crystal  case  method  remark  result
low-density a-InGaZnO4 model with ρ = 5.24 g·cm⁻³  Zn atom (bonded to 4 O; 3.62 Å from the defect) at an O vacancy holding one H (charge -1; as H on metal; the missing O was bonded to 2 Ga and 1 Zn; nearest metals Ga at 1.8 Å, Zn at 2.0 Å, Ga at 2.8 Å, Zn at 3.1 Å and Zn at 3.6 Å)  LAK on r2SCAN geometries  such values missed their lab check; a learned potential made the glass; it may ionize in a larger cell; metals trap two of the electrons, and in HSE06 such forms are almost never as stable as charge +1  ⁶⁷Zn quadrupole coupling constant (C_Q) 30.8 MHz
aniline adsorbed on dried amorphous SiO2, with strained, exposed Si and 1.4 free OH per nm²  coverage 0.69 per nm², intact  r2SCAN+rVV10  one small patch, and a learned potential made the glass; the surface is metastable, as it has a lower form  Bader net charge on the adsorbed molecule or its fragments 0.08 e; vacuum level shift upon adsorption -0.93 eV